First-principles data

We ran r2SCAN+rVV10 on the (1 1 0) surface plane of FeZr3N (Cmcm, No. 63) (slab thickness = 6.2 Å) and found that its theoretical band gap is 0.00 eV.
We ran TASK on a neutral vacant strontium site in GaRuSr2N (P4/mmm, No. 123) (30 atoms/cell) and found that its density of states within about 0.4 eV of the Fermi level is 0.423 states/eV per atom.